Simulation summary

formula  space group  system  method  net magnetic moment of the vacancy supercell relative to the pristine supercell [Bohr magnetons]
Ba3PoS2  P63/mmc  neutral S vacancy  r2SCAN+rVV10  0.00
Ba$_{7}$Si$_{21}$N$_{32}$  Pm  neutral Si-site vacancy  r²SCAN  0.00
Ba$_{2}$HfTiO$_{6}$  Fm$\bar{3}$m  neutral O-site vacancy  r2SCAN+U  2
Ba$_{2}$HgSe$_{2}$  P4$_{2}$/mcm  neutral Se-site vacancy  r2SCAN+rVV10  1.19
AgZnInTe$_{3}$  Cm  neutral Te-site vacancy  r2SCAN+rVV10  0.00
BiAsO$_{3}$  P2$_{1}$/c  neutral Bi-site vacancy  r2SCAN+rVV10  1
ThTaMoO$_{6}$  P2$_{1}$/c  neutral Mo-site vacancy  r2SCAN+U+rVV10  2
WClF$_{3}$  Immm  neutral W-site vacancy  r²SCAN  0.00